Computed values

r2SCAN+U shifted to the HSE06 gap gives Ag2MnF8 in C2/m, monoclinic a static refractive index n(0) of 1.90, a clamped-ion dielectric permittivity ε(∞) of 3.61, a refractive index at 589 nm of 2.07, a long-wavelength Δn of 0.177, a birefringence (λ = 589 nm) of 0.281 and an E_onset (direct absorption, α = 1/μm) of 2.55 eV. r2SCAN+rVV10 predicts that o-SiP2 in Pnma, orthorhombic has a B/G of 1.31, a longitudinal elastic wave velocity (v_l) of 5.19 km/s, a shear wave velocity of 3.19 km/s, a mean sound speed of 3.52 km/s, a Debye characteristic temperature of 383 K and a minimum lattice thermal conductivity of 0.86 W m-1 K-1.